Calculated properties

Nb3C2 (No. 127) by HSE06 → elastic stiffness coefficient c33 485.4 GPa, elastic stiffness coefficient c44 149.0 GPa, VRH Poisson's ratio 0.266, polycrystalline longitudinal elastic wave velocity v_l 7.694 km s⁻¹, transverse elastic wave velocity in the polycrystal 4.348 km s⁻¹, θ_D from the mean sound velocity 630.5 K
Cu2HgSnTe4 (No. 40) by LDA (remark: doubtful: it includes the strain energy of another functional's geometry) → energy per atom referenced to the I-42m atomic arrangement 12.34 meV atom⁻¹
ordered HfS1.5Se0.5 (No. 12) by BEEF-vdW → theoretical E_g^dir 0.885 eV
W2VS4Te2 (No. 156) by rMGGAC → magnetic moment 0.11 μB per atom
NiIrCu6 (No. 123), +2% biaxial strain in the (001) plane by r²SCAN → (001) out-of-plane strain -3.712 %
Y2Si2O7 (Fd-3m) by r²SCAN → orientationally averaged effective hole mass (harmonic average) 1.486 m₀
Ge2Si (No. 139), started as MoSi2 type by PET-MAD-S 1.6 (machine-learned potential) → E_form 0.62 eV/atom
BaInTe2F (No. 123) by r2SCAN+rVV10 → N(E) within ~0.2 eV of E_F 0.300 states/eV per atom